Simulation summary

Calculations on inverse Heusler AlCoCr2 with PBEsol (remark: doubtful) yield a density of states within about 0.2 eV of the Fermi level of 0.899 states/eV per atom and a mean Fermi velocity of 1.605 10⁵ m/s.